Simulation summary

bare TiN(100) versus amorphous SiO2 with 4.1 OH per nm², initial uptake of (2,4-dimethylpentadienyl)(ethylcyclopentadienyl)ruthenium after the inhibitor pyridine (100 Pa; a full layer wherever it stays), precursor at 10 Pa / transition-state theory on optB88-vdW//r2SCAN+rVV10 (no better than guessing on published processes) (remark: r2SCAN+rVV10 missed its lab check on sticking probabilities; first steps on ideal surfaces, not a film's selectivity; one patch of a glass that a learned potential made; the limits are for a further step that takes 1 s or no time; the slab has a lower form; this approach missed its lab check on selectivity; uptake on SiO2 is rough; uptake on TiN(100) may be too low) / lower limit of lg(r_TiN(100)/r_SiO2) at 150 °C -84.2 / upper-bound log10 uptake-rate ratio TiN(100)/SiO2 at 150 °C -79.9